DFT results

* trigonal CdHgZnTe₃ (P3m1), (0001) in-plane biaxial strain of -1.2%: DFT (PBEsol) wavenumber of the lowest-lying optical phonon at the Brillouin zone centre (negative if imaginary) 22.67 cm-1
* monoclinic PdPtBr₄ (Pc): DFT (PBEsol) (remark: without LO-TO splitting) highest optical phonon frequency at Γ 263 cm-1
* hexagonal TiReS₄ (P6̄m2): DFT (LDA) enthalpy of formation -0.92 eV per atom
* orthorhombic TaNb₂WC₄ (Pmm2), (001) in-plane biaxial strain of +3%: MACE-MPA-0 (machine-learned potential) total energy per atom referenced to zero strain 34.98 meV per atom, avg. in-plane stress (+ = tension) 15.92 GPa